Simulation summary

CdHgSeTe (Pm, No. 6) was studied in r²SCAN+SOC (remark: doubtful: it includes the strain energy of another functional's geometry), where its formation enthalpy equals -0.44 eV per atom.

Within rVV10, Ag2Bi2O2SSe (P4mm, No. 99) is found to have a lowest Γ-point phonon frequency excluding acoustic modes (imaginary reported as negative) of 11.62 cm^-1.

Within SevenNet-0 (machine-learned potential), MgAu2ZnAl (P3m1, No. 156) is found to have a formation enthalpy of -0.44 eV per atom.

Within GGA-PBEsol, CuAsS (Pmn21) is found to have a polycrystalline longitudinal elastic wave velocity vl of 4.820 km s⁻¹, a transverse acoustic velocity vT in polycrystalline form of 2.180 km s⁻¹ and a Debye temperature (elastic) of 286.3 K.